At the r²SCAN+rVV10 level, Br1 O1 Pa1 [C2/m, No. 12] shows a nearest neighbours (Pa–O) of 2.29 Å and a nearest neighbours (Pa–Br) of 3.07 Å.